First-principles data

Formula	System	Functional	Remark	s-orbital spin population in the atom's PAW sphere [electrons]	p-orbital spin population in the atom's PAW sphere [electrons]
amorphous indium-gallium oxide (1:5 In:Ga)	O atom (neighbours Ga at 1.78 Å (which has 3 O), Ga at 1.91 Å (4 O), Ga at 2.11 Å (5 O); 2.77 Å from the defect) at an O vacancy holding two H (charge +1; as H2; the missing O was bonded to 1 In and 2 Ga; nearest metals Ga at 1.9 Å, Ga at 2.2 Å, In at 2.4 Å, Ga at 3.3 Å and Ga at 3.6 Å)	HSE06 on r²SCAN geometries	a learned potential made the glass; this form is never the stable one in HSE06	0.002	0.027